Simulation summary

1. lanthanum iridium silicide LaIrSi₃ (I4mm, No. 107), Al-for-Si substitution (5-fold site), 1-in-15 replacement: r2SCAN average DOS within approximately ±0.4 eV of the Fermi level 0.288 states/eV per atom
2. hafnium niobium nitride Hf₃NbN₄ (Pm3̄m, No. 221), Se-for-N substitution (next to 4 Hf and 2 Nb), 25% Se doping: LAK average DOS within approximately ±0.4 eV of the Fermi level 0.421 states/eV per atom
3. ScTiN2 (R-3m): PBEsol average DOS within approximately ±0.4 eV of the Fermi level 0.297 states/eV per atom
4. titanium vanadium carbide Ti₂VC₃ (Immm, No. 71): WC average DOS within approximately ±0.4 eV of the Fermi level 0.318 states/eV per atom
5. ScCu2N2Cl (P-6m2): PBEsol average DOS within approximately ±0.4 eV of the Fermi level 0.776 states/eV per atom
6. Ti₅NbC₃N₃ (Cm, No. 8): PBEsol average DOS within approximately ±0.4 eV of the Fermi level 0.325 states/eV per atom
7. SnGe3 (P-4m2): PBEsol average DOS within approximately ±0.4 eV of the Fermi level 0.079 states/eV per atom, mixing enthalpy (reference states: Ge and Sn, both in space group Fd3̄m) 39.11 meV atom⁻¹
8. Si₂CGe (Pmn2₁, No. 31), B-for-C substitution, 12.5% B doping: PBEsol average DOS within approximately ±0.4 eV of the Fermi level 0.101 states/eV per atom
9. intermetallic ZnAg₃ (P6₃/mmc, No. 194), neutral Zn-site vacancy, periodic cell with 24 atoms: PBEsol (remark: doubtful) average DOS within approximately ±0.4 eV of the Fermi level 0.309 states/eV per atom
10. intermetallic MgPt₂In₃ (R3m, No. 160): PBE average DOS within approximately ±0.4 eV of the Fermi level 0.380 states/eV per atom
11. Si₅C₃ (P3m1, No. 156): PBEsol average DOS within approximately ±0.4 eV of the Fermi level 0.180 states/eV per atom
12. ordered NbW₀.₅Mo₀.₅O₄ (Pmmm, No. 47), As-for-O substitution (next to 1 Nb and 2 W), 6.25% As doping: PBEsol average DOS within approximately ±0.4 eV of the Fermi level 0.445 states/eV per atom